DFT results

- tetragonal ordered FeS0.5Se0.5 (space group P4mm), 2D sheet, 3 monolayers: PBE (remark: doubtful) work function 4.32 eV
- BiPd (space group P63/mmc), (11-20) surface, 8.5 Å film: PBEsol work function 4.38 eV
- trigonal WMo2 (10-10) (space group P-3m1), 7.6 Å thin film: r²SCAN density of states within about 0.2 eV of the Fermi level 0.767 states/eV per atom
- tetragonal LaPd2Sb2 (space group P4/nmm): LDA density of states within about 0.4 eV of the Fermi level 0.414 states/eV per atom
- orthorhombic PdNiSi2 (100) (space group Pmn21), 8.5 Å thin film: PBEsol work function 4.80 eV
- Lu3ScOs8 (space group P3m1): PBE volume 17.2 Å³/atom
- PbSe, (001) film, about 9 Å thick, with Ge for the outermost Pb: HSE06@PBE theoretical smallest direct gap 1.085 eV
- trigonal ZrTi2N3 (space group P-3m1), Ta_Zr center, 1 of 4 replaced: r²SCAN substitution energy 1.60 eV
- 1T-TiTe2 (space group P-3m1), sheet, 4 layers: PBE+D2 density of states within about 0.2 eV of the Fermi level 0.479 states/eV per atom
- tetragonal ordered AlP0.8As0.2 (100) (space group I-4), 13.1 Å thin film: PBEsol electron affinity 4.75 eV
- Zr2CS MAX phase (space group P63/mmc), P substituting for C, 1 in 8: LDA density of states within about 0.4 eV of the Fermi level 0.284 states/eV per atom
- In3GaTe2Se2 (space group P3m1), neutral Se-on-Te antisite (next to 3 In), 32-atom cell: HSE06@PBE theoretical widest gap near the Fermi level 0.694 eV, theoretical gap between filled and empty levels 0.694 eV
- TaGa3 (space group I4/mmm), (100) surface, 7.7 Å film: PBE surface energy 1.42 J/m2
- monoclinic Ga5AlSb6 (space group Cm): PBE formation energy -0.16 eV/atom
- tetragonal IrCu4Al5 (space group P4/m): PBEsol density of states within about 0.4 eV of the Fermi level 0.233 states/eV per atom
- A15 Mo3Ge (space group Pm-3n): AM05 density of states within about 0.4 eV of the Fermi level 0.495 states/eV per atom
- WMoTe4 (space group P21/m), Sb substituting for Te (site 1 of 4), 6.25% Sb: PBE+rVV10L density of states within about 0.4 eV of the Fermi level 0.326 states/eV per atom
- monoclinic HfS3 (space group P21/m): PBE+D3(BJ) formation energy -1.37 eV/atom
- monoclinic ordered WS1.25Se0.25Te0.5 (space group Cm): PET-OMat-S+D3(BJ) (machine-learned potential) shear modulus (Hill average) 36.80 GPa, Young's modulus (Hill average) 90.99 GPa, Poisson's ratio (Hill average) 0.236
- orthorhombic CoIr3Ga12 (space group Amm2): PBEsol formation energy -0.35 eV/atom
- rhombohedral GaBAsSb (11-20) (space group R3m), 7.7 Å thin film: WC ionization energy 4.88 eV
- hexagonal MgCo2 (10-10) (space group P63/mmc), 4.1 Å thin film: PBEsol net magnetic moment 1.00 μB/atom
- Ta2NbGe6 (space group C222): RPBE density of states within about 0.4 eV of the Fermi level 0.354 states/eV per atom
- rhombohedral HfSiC2 (11-20) (space group R3m), 6.6 Å thin film: HSE06@PBE theoretical smallest direct gap 1.638 eV